Calculated properties

Q: What does r²SCAN give for a (010)-oriented surface of orthorhombic CaYPt$_2$ intermetallic (Amm2) (9.6 Å thick layer)?
A: The specific surface energy is 1.3 J m⁻².

Q: What does PET-OMat-S (machine-learned potential) give for the trigonal barium yttrium zinc germanide BaYZn$_2$Ge$_2$(11-20) surface (P-3m1) (4.2 Å thick layer)?
A: The specific surface energy is 0.8 J m⁻².

Q: What does SCAN+rVV10 give for the tetragonal yttrium niobium silicide YNbSi(100) surface (P4/nmm) (13.9 Å thick layer) (remark: doubtful: it includes the strain energy of another functional's geometry)?
A: The specific surface energy is 2.0 J m⁻².

Task: estimate the r²SCAN result for a (10-10)-oriented surface of hexagonal Sc$_6$Zr$_2$Ag intermetallic (P-62m) (7.3 Å thick layer).
Answer: specific surface energy 1.6 J m⁻²

Task: estimate the PET-OMAD-S (machine-learned potential) result for a (100)-oriented surface of monoclinic Ta$_2$PtPd$_4$ intermetallic (C2/m) (13.3 Å thick layer).
Answer: specific surface energy 2.2 J m⁻²

Task: estimate the PBEsol result for the monoclinic francium thallium iodide Fr$_2$Tl$_3$I$_5$(010) surface (C2/m) (10.1 Å thick layer).
Answer: specific surface energy 0.1 J m⁻²

Q: What does CHGNet 0.3.0+D3(BJ) (machine-learned potential) give for a (001)-oriented surface of monoclinic copper(II) hexafluorozirconate (CuZrF$_6$) (C2/m) (4.1 Å thick layer)?
A: The specific surface energy is 0.3 J m⁻².

Task: estimate the LDA result for the (11-20) surface of Ag4Cu3Al (R3m) (4.2 Å film) (remark: doubtful: it includes the strain energy of another functional's geometry).
Answer: specific surface energy 1.7 J m⁻²